{"formula": "OsAl", "sg": "Pm-3m, #221", "case": "aluminum vacancy", "xc": "PBEsol + dilute-defect thermodynamics with r2SCAN vibrations", "remark": "the same calculation in r2SCAN missed its lab check on diffusion in compounds; uses lower magnetic states in which it wasn't relaxed", "base-10 logarithm of the equilibrium number of defects per lattice site at 400 °C in the stoichiometric compound": -25.3, "log10 ceq (per lattice site) at 400 °C, Al-rich by 0.2 at.%": -27.6, "log10 ceq (per lattice site) at 400 °C, Os-rich by 0.2 at.%": -23.0}